RbPtAtO$_6$ [P312, trigonal] was studied in DFT-r2SCAN, where its atomic volume equals 17.6 Å^3/atom.